Compound	Theory	Result
GaSe(0001) (P6̄m2) on top of TiO₂(110) (P4₂/mnm)	r2SCAN+rVV10	work of separation 0.266 J/m²; smallest cross-interface atomic separation 3.06 Å; interface dipole Δ -0.123 eV
SiGe(110)/Lu interface	r2SCAN with HSE06 band edges	electron Schottky barrier 0.479 eV; hole Schottky barrier 0.555 eV